Computed values

1. Ti6In2N (space group Fm-3m): PET-OMAD-S (machine-learned potential) formation energy -0.64 eV/atom
2. NaBiHf2O6 (space group R3): HSE03+SOC lowest optical phonon at the zone centre (negative if imaginary) 88.39 cm⁻¹
3. Hf2TaSe4Te2 (space group P3m1), +1% [1-100] uniaxial strain: r²SCAN+D3(BJ) density of states within about 0.2 eV of the Fermi level 0.354 states/eV per atom, energy relative to the unstrained cell 0.831 meV/atom, uniaxial stress, positive in tension 1.025 GPa
4. Ca2VO3 (space group Immm), +1.6% [010] uniaxial strain: vdW-DF-cx largest spin moment on one atom 2.496 μB
5. delafossite ScCuO2 (space group R-3m): PBEsol shear modulus (Hill average) 46.01 GPa, Young's modulus (Hill average) 125.1 GPa, elastic constant C11 217.1 GPa, elastic constant C12 71.86 GPa, elastic constant C13 108.6 GPa
6. CaLa2VO6 (space group R-3): PBEsol volume 13.0 Å³/atom
7. Zn2GeO4 (space group I-42m), on the lattice of Zn2SiO4: PET-OMat-S (machine-learned potential) lowest optical phonon at the zone centre (negative if imaginary) 131.4 cm⁻¹
8. CdS (space group P3221): B3LYP calculated smallest direct gap 2.446 eV [expt.: CdS (P63mc): band gap 2.42 eV (bulk)]